Calculated properties

ZrTa4Mn5 (11-20) surface (space group #166), no spin | DFT (r2SCAN) | work function φ: 4.6 eV
HfTiMnNiSi2 (201) surface (space group #11) | r²SCAN+rVV10 | work function φ: 4.3 eV
Cr4Tc2NiAl2B6 (101) surface (space group #65), no spin | DFT (PBEsol) | work function φ: 5.0 eV
Sc3RuC4 (112) surface (space group #71) | DFT (r2SCAN) | work function φ: 3.5 eV
K2Cu3Ni2F15 (01-15) surface (space group #166) | r²SCAN+U | work function φ: 7.5 eV
Co4Rh (121) surface (space group #87) | DFT (r2SCAN) | work function φ: 5.0 eV
CoPd (100) surface (space group #63) | DFT (r2SCAN) | work function φ: 4.6 eV
NbMn2 (space group I4/mmm), (213) surface | r²SCAN+rVV10 | work function φ: 4.1 eV
Y2PdAs2 (10-10) surface (space group #194) | DFT (r2SCAN) | work function φ: 3.9 eV
Zr4O (001) surface (space group #64) | DFT (r2SCAN) | work function φ: 4.2 eV
Nb6BiSb (space group Pm-3), (211) surface | DFT (r2SCAN) | work function φ: 3.8 eV
V2Cr2GaAl (11-20) surface (space group #156) | DFT (r2SCAN) | work function φ: 4.6 eV